Computed values

With DFT (r2SCAN), we obtain for Y4N in C2/c a ρ of 4.292 g/cm3, a mean NN distance of 2.221 Å, a lattice parameter a of 10.06 Å, a unit-cell parameter b of 5.900 Å, a c-axis length of 10.18 Å and a lattice angle β of the conventional cell of 108.8 deg.
With hybrid DFT (HSE06), we obtain for monoclinic MgAl2Se2S2 in C2 (m/n superlattice, m = 1, n = 1) a ρ of 2.992 g/cm3, a mean NN distance of 2.326 Å, a lattice parameter a of 7.909 Å, a unit-cell parameter b of 10.41 Å, a c-axis length of 5.598 Å and a lattice angle β of the conventional cell of 133.7 deg.
Calculations on TaNbAs4 in P2/c (2 + 2 superlattice) with DFT (r2SCAN) yield a ρ of 8.752 g/cm3, a mean NN distance of 2.604 Å, a lattice parameter a of 7.817 Å, a unit-cell parameter b of 6.840 Å, a c-axis length of 9.368 Å and a lattice angle β of the conventional cell of 119.7 deg.
With DFT (r2SCAN), we obtain for tetragonal Sc2Ir4SnGe in P4/mmm (m/n superlattice, m = 1, n = 1) a ρ of 13.77 g/cm3, a mean NN distance of 2.734 Å, a lattice parameter a of 4.222 Å, a c-axis length of 7.106 Å, a mean Sn–neighbor distance (12 nearest neighbors) of 2.869 Å and a mean Ge–neighbor distance (12 nearest neighbors) of 2.800 Å.
Calculations on monoclinic CuPtCo2O4 in P2/c (m/n superlattice, m = 2, n = 2) with DFT (r2SCAN) yield a ρ of 9.089 g/cm3, a mean NN distance of 1.906 Å, a lattice parameter a of 6.073 Å, a unit-cell parameter b of 5.635 Å, a c-axis length of 4.881 Å and a lattice angle β of the conventional cell of 105.5 deg.
Calculations on tetragonal BaAuP in I-4m2 with DFT (r2SCAN) yield a ρ of 7.834 g/cm3, a mean NN distance of 2.770 Å, a lattice parameter a of 4.514 Å, a c-axis length of 15.20 Å and a mean Ba–neighbor distance (12 nearest neighbors) of 3.421 Å.
Calculations on Ti2SeS in P-6m2 (3 + 3 superlattice) with DFT (r2SCAN) yield a ρ of 5.375 g/cm3, a mean NN distance of 2.524 Å, a lattice parameter a of 3.348 Å, a c-axis length of 19.74 Å, a mean Se–neighbor distance (6 nearest neighbors) of 2.587 Å and a mean S–neighbor distance (6 nearest neighbors) of 2.490 Å.
Calculations on trigonal MgYCuAs2 in P3m1 with DFT (r2SCAN) yield a ρ of 5.279 g/cm3, a mean NN distance of 2.601 Å, a lattice parameter a of 4.154 Å, a c-axis length of 6.874 Å and a mean As–neighbor distance (7 nearest neighbors) of 2.728 Å.